Within r2SCAN meta-GGA, Sc₂CuSi (space group P2₁/m) is found to have an electrons per atom (filled shells, Sc 3d) of 1.9, a band centre from the Fermi level (filled shells, Sc 3d) of -1.80 eV, an electrons per atom (filled shells, Cu 3d) of 9.7, a band centre from the Fermi level (filled shells, Cu 3d) of -3.60 eV, an electrons per atom (filled shells, Si 3p) of 3.6 and a band centre from the Fermi level (filled shells, Si 3p) of -2.71 eV.
Within r2SCAN+rVV10, BaZn2SnBi (space group P4/nmm) is found to have an electrons per atom (filled shells, Ba 5p) of 6.0, a band centre from the Fermi level (filled shells, Ba 5p) of -14.24 eV, an electrons per atom (filled shells, Zn 3d) of 10, a band centre from the Fermi level (filled shells, Zn 3d) of -7.76 eV, an electrons per atom (filled shells, Sn 5s) of 1.7 and a band centre from the Fermi level (filled shells, Sn 5s) of -7.67 eV.
Within r2SCAN meta-GGA, Sc₂MgRh₄Ga (space group R3̄m) is found to have an electrons per atom (filled shells, Ga 4p) of 2.2 and a band centre from the Fermi level (filled shells, Ga 4p) of -3.39 eV.
Within r2SCAN meta-GGA, La₆Al₂Ge (space group P6̄2m) is found to have an electrons per atom (filled shells, Ge 4s) of 1.3, a band centre from the Fermi level (filled shells, Ge 4s) of -8.03 eV, an electrons per atom (filled shells, Ge 4p) of 2.9 and a band centre from the Fermi level (filled shells, Ge 4p) of -1.94 eV.
Within r2SCAN meta-GGA, Ho₂Si₄CN₆ (space group P2₁/c) is found to have an electrons per atom (filled shells, Ho 5d) of 1.3, a band centre from the valence band top (filled shells, Ho 5d) of -2.67 eV, an electrons per atom (filled shells, Si 3p) of 1.3, a band centre from the valence band top (filled shells, Si 3p) of -4.45 eV, an electrons per atom (filled shells, C 2p) of 3.9 and a band centre from the valence band top (filled shells, C 2p) of -2.95 eV.
Within r2SCAN meta-GGA, CsBS₃O₁₁ (space group P2₁/c) is found to have an electrons per atom (filled shells, Cs 5p) of 6.0, a band centre from the valence band top (filled shells, Cs 5p) of -4.52 eV, an electrons per atom (filled shells, B 2p) of 1.1, a band centre from the valence band top (filled shells, B 2p) of -7.52 eV, an electrons per atom (filled shells, S 3p) of 1.4 and a band centre from the valence band top (filled shells, S 3p) of -6.36 eV.
Sm₄Ge₃S₁₂ (space group R3c) was studied in r2SCAN meta-GGA, where its electrons per atom (filled shells, Sm 5d) equals 1.7, its electrons per atom (filled shells, Ge 4s) equals 1.2, its band centre from the valence band top (filled shells, Ge 4s) equals -9.96 eV, its electrons per atom (filled shells, Ge 4p) equals 2.2, its electrons per atom (filled shells, S 3p) equals 4.6 and its band centre from the valence band top (filled shells, S 3p) equals -2.23 eV.
Cs₂AgSb (space group Cmcm) was studied in r2SCAN+rVV10, where its electrons per atom (filled shells, Sb 5p) equals 4.5 and its band centre from the valence band top (filled shells, Sb 5p) equals -0.87 eV.
Within r2SCAN meta-GGA, Ni3AuN (space group Pm-3m) is found to have an electrons per atom (filled shells, Ni 3d) of 8.7, a band centre from the Fermi level (filled shells, Ni 3d) of -1.67 eV, an electrons per atom (filled shells, Au 5d) of 9.8, a band centre from the Fermi level (filled shells, Au 5d) of -4.47 eV, an electrons per atom (filled shells, N 2p) of 4.3 and a band centre from the Fermi level (filled shells, N 2p) of -6.40 eV.
Within r2SCAN meta-GGA, La₄RuAu (space group C2/c) is found to have an electrons per atom (filled shells, Au 5d) of 9.5 and a band centre from the Fermi level (filled shells, Au 5d) of -4.92 eV.
Within r2SCAN meta-GGA, Y6Ga2S (space group P21/c) is found to have an electrons per atom (filled shells, Y 4d) of 2.0, a band centre from the Fermi level (filled shells, Y 4d) of -1.63 eV, an electrons per atom (filled shells, Ga 4s) of 1.2, a band centre from the Fermi level (filled shells, Ga 4s) of -6.16 eV, an electrons per atom (filled shells, Ga 4p) of 2.7 and a band centre from the Fermi level (filled shells, Ga 4p) of -1.45 eV.
Within r2SCAN meta-GGA, Fe₂CoRh (space group P4/mmm) is found to have an electrons per atom (filled shells, Fe 3d) of 6.5, a band centre from the Fermi level (filled shells, Fe 3d) of -3.83 eV, an electrons per atom (filled shells, Co 3d) of 7.8, a band centre from the Fermi level (filled shells, Co 3d) of -3.08 eV, an electrons per atom (filled shells, Rh 4d) of 8.4 and a band centre from the Fermi level (filled shells, Rh 4d) of -3.33 eV.
C₂₀H₁₆Cl₂N₄O₈Pt (space group P1̄) was studied in r2SCAN+rVV10, where its electrons per atom (filled shells, C 2p) equals 2.8, its band centre from the valence band top (filled shells, C 2p) equals -4.92 eV, its electrons per atom (filled shells, O 2p) equals 4.7, its band centre from the valence band top (filled shells, O 2p) equals -2.85 eV, its electrons per atom (filled shells, Cl 3p) equals 1.4 and its band centre from the valence band top (filled shells, Cl 3p) equals -7.41 eV.
Within r2SCAN meta-GGA, Ba₂Au₃InGa₄ (space group P4̄m2) is found to have an electrons per atom (filled shells, Ba 5p) of 5.9, a band centre from the Fermi level (filled shells, Ba 5p) of -13.45 eV, an electrons per atom (filled shells, Au 5d) of 9.6, a band centre from the Fermi level (filled shells, Au 5d) of -4.84 eV, an electrons per atom (filled shells, In 5s) of 1.1 and a band centre from the Fermi level (filled shells, In 5s) of -5.74 eV.
Within r2SCAN+rVV10, RbTl₂TaCl₈ (space group P2/m) is found to have an electrons per atom (filled shells, Rb 4p) of 6.0, a band centre from the valence band top (filled shells, Rb 4p) of -9.59 eV, an electrons per atom (filled shells, Tl 6s) of 1.9, a band centre from the valence band top (filled shells, Tl 6s) of -3.24 eV, an electrons per atom (filled shells, Tl 6p) of 0.8 and an electrons per atom (filled shells, Ta 5d) of 3.3.
Within r2SCAN meta-GGA, Cu₅Ga₂Al (space group I4/mmm) is found to have an electrons per atom (filled shells, Cu 3d) of 9.7, a band centre from the Fermi level (filled shells, Cu 3d) of -3.73 eV, an electrons per atom (filled shells, Ga 4s) of 1.1, a band centre from the Fermi level (filled shells, Ga 4s) of -7.52 eV, an electrons per atom (filled shells, Ga 4p) of 2.6 and a band centre from the Fermi level (filled shells, Ga 4p) of -4.70 eV.
ErNiGa₄ (space group Cmcm) was studied in r2SCAN meta-GGA, where its electrons per atom (filled shells, Ga 4p) equals 2.1 and its band centre from the Fermi level (filled shells, Ga 4p) equals -3.89 eV.
Within r2SCAN meta-GGA, Li2(UO2)3(P2O7)2 (space group P-1) is found to have an electrons per atom (filled shells, O 2p) of 4.8 and a band centre from the valence band top (filled shells, O 2p) of -2.54 eV.
LaPt₄Bi (space group F4̄3m) was studied in r2SCAN meta-GGA, where its electrons per atom (filled shells, Bi 6s) equals 1.8, its band centre from the Fermi level (filled shells, Bi 6s) equals -11.29 eV, its electrons per atom (filled shells, Bi 6p) equals 2.9 and its band centre from the Fermi level (filled shells, Bi 6p) equals -3.85 eV.
Within r2SCAN meta-GGA, TaVO₅ (space group P2₁/c) is found to have an electrons per atom (filled shells, Ta 5d) of 2.2, a band centre from the valence band top (filled shells, Ta 5d) of -3.71 eV, an electrons per atom (filled shells, V 3d) of 2.9, a band centre from the valence band top (filled shells, V 3d) of -3.33 eV, an electrons per atom (filled shells, O 2p) of 4.8 and a band centre from the valence band top (filled shells, O 2p) of -2.31 eV.
BaCaCr2O8 (space group P-3m1) was studied in r2SCAN meta-GGA, where its electrons per atom (filled shells, Ba 5p) equals 5.9, its band centre from the valence band top (filled shells, Ba 5p) equals -10.18 eV, its electrons per atom (filled shells, Cr 3d) equals 3.9, its band centre from the valence band top (filled shells, Cr 3d) equals -3.58 eV, its electrons per atom (filled shells, O 2p) equals 4.8 and its band centre from the valence band top (filled shells, O 2p) equals -1.99 eV.
Within r2SCAN meta-GGA, LiMnP (space group P4/nmm) is found to have an electrons per atom (filled shells, Mn 3d) of 5.6, a band centre from the valence band top (filled shells, Mn 3d) of -2.98 eV, an electrons per atom (filled shells, P 3p) of 4.4 and a band centre from the valence band top (filled shells, P 3p) of -3.14 eV.
AgCuRhO₄ (space group Imma) was studied in r2SCAN+U, where its electrons per atom (filled shells, Ag 4d) equals 9.6, its band centre from the Fermi level (filled shells, Ag 4d) equals -2.52 eV, its electrons per atom (filled shells, Cu 3d) equals 9.2, its band centre from the Fermi level (filled shells, Cu 3d) equals -3.87 eV, its electrons per atom (filled shells, Rh 4d) equals 6.9 and its band centre from the Fermi level (filled shells, Rh 4d) equals -3.47 eV.
cubic Ni-I boracite (Ni₃B₇O₁₃I) was studied in r2SCAN+U, where its electrons per atom (filled shells, I 5p) equals 5.4 and its band centre from the valence band top (filled shells, I 5p) equals -1.02 eV.